{"formula": "HI* on NiSi₂(111) (Si-terminated) with 6.9 I per nm² pre-adsorbed", "case": "1.15 nm² cell", "xc": "rev-vdW-DF2", "remark": "this method missed its lab check on clean surfaces; an adsorbed state may be short-lived", "adsorption energy, with more negative values meaning stronger binding [eV]": -0.32}
{"formula": "Co(acac)2 adsorbed on Si-terminated CoSi2(111) precovered with 4.0 CH3 per nm²", "case": "1.49 nm² cell, acac: acetylacetonate", "xc": "r2SCAN+rVV10//rev-vdW-DF2", "remark": "the same calculation in rev-vdW-DF2 missed its lab check on clean surfaces; the surface itself rearranges; may be bound too weakly, as this method favours another spin", "adsorption energy, with more negative values meaning stronger binding [eV]": -1.88}
{"formula": "PH₃ adsorbed on fluorinated wurtzite ZnO(0001), with 5.6 bridging F per nm²", "case": "coverage 0.92 per nm², intact", "xc": "HSE06-D3//r2SCAN+rVV10", "remark": "not checked against measurements; the slab has an unscreened polarization field; a bond of the surface opens", "Ead (negative values indicate attraction to the surface) [eV]": -0.94}
{"formula": "CH₃* on Co/Si-terminated CoSi(100) with 1.9 EtCp/nm²", "case": "1.56 nm² cell", "xc": "RPBE//rev-vdW-DF2", "remark": "the same calculation in rev-vdW-DF2 missed its lab check on clean surfaces", "adsorption energy, with more negative values meaning stronger binding [eV]": -1.75}
{"formula": "CF₄ on 1 ML Cl-capped Si(111) (one Cl atop each top Si)", "case": "coverage 0.87 per nm², intact", "xc": "r2SCAN+rVV10", "remark": "not checked against measurements", "Ead (negative values indicate attraction to the surface) [eV]": -0.16}
{"formula": "SiH2(NEt2)2 adsorbed on fluorinated rutile TiO2(110), with 5.2 terminal F and 5.2 bridging F per nm²", "case": "coverage 0.65 per nm², intact", "xc": "rev-vdW-DF2//r2SCAN+rVV10", "remark": "not checked against measurements; the gap nearly closes, so it's sensitive to the cell and method; depends on the slab's thickness; the surface is metastable, as it has a lower form; at best metastable, as a reacted form is lower in r2SCAN+rVV10", "Ead (negative values indicate attraction to the surface) [eV]": -1.26}
{"formula": "AlH(CH₃)₂ on Al/Cu-terminated θ-CuAl₂(101)", "xc": "r2SCAN+rVV10//rev-vdW-DF2", "remark": "the same calculation in rev-vdW-DF2 missed its lab check", "adsorption energy, with more negative values meaning stronger binding [eV]": -1.66, "formation energy (reference species: Al(s), CH₄(g), H₂(g)) [eV]": 0.30}
{"formula": "O3 adsorbed on α-cristobalite SiO2(101) with 4.9 NH2 per nm²", "case": "coverage 0.61 per nm², intact", "xc": "r2SCAN+rVV10", "remark": "not checked against measurements; the surface is metastable, as it has a lower form; at best metastable, as a reacted form is lower in r2SCAN+rVV10", "Ead (negative values indicate attraction to the surface) [eV]": -0.38}
{"formula": "(CH₃)₂NNH₂ adsorbed on the MeCp-precovered Rh(111) surface (1.9 MeCp/nm²)", "case": "1.57 nm² cell", "xc": "rev-vdW-DF2", "remark": "this method missed its lab check on clean surfaces", "adsorption energy, with more negative values meaning stronger binding [eV]": -1.24}
{"formula": "SiMe4 adsorbed on a free monolayer of WS2", "case": "coverage 0.72 per nm², intact", "xc": "HSE06-D3//r2SCAN+rVV10", "remark": "not checked against measurements", "Ead (negative values indicate attraction to the surface) [eV]": -0.56}
{"formula": "Hf(NMe2)4 adsorbed on amorphous Si3N4 with 4.3 F and 4.3 NH per nm²", "case": "coverage 0.86 per nm², intact", "xc": "ωB97M-V//r2SCAN+rVV10", "remark": "not checked against measurements; one small patch, and a learned potential made the glass; the surface is metastable, as it has a lower form", "Ead (negative values indicate attraction to the surface) [eV]": -1.53}
{"formula": "adsorbed Cl atom on Si-terminated tetragonal WSi₂(112) in the presence of preadsorbed F (14.5 atoms nm⁻²)", "case": "1.24 nm² cell", "xc": "rev-vdW-DF2", "remark": "this method missed its lab check on clean surfaces; the surface itself rearranges; the layer rearranges into a lower form than its reference; the layer has a lower arrangement that the search missed; may include a further rebuilding of the surface", "adsorption energy, with more negative values meaning stronger binding [eV]": -2.76}